DFT results

Task: estimate the hybrid DFT (HSE06) result for Rb2InBiCl6 (Fm-3m).
Answer: mean atomic volume 36.6 Å³ per atom

Q: What does DFT (r2SCAN) give for monoclinic BiKBaTe$_3$ (P2$_1$/m) (with the lattice vectors of BaAgBiTe$_3$)?
A: The calculated smallest valence-to-conduction band gap at the same k-point is 0.730 eV.